DFT results

## monoclinic SrLaFeMoO$_{6}$ in No. 4
DFT-r2SCAN results
B$_{0}$: 169 GPa

## monoclinic LaGdBi$_{30}$O$_{16}$Se$_{32}$ in No. 6
r2SCAN+rVV10 results
B$_{0}$: 66 GPa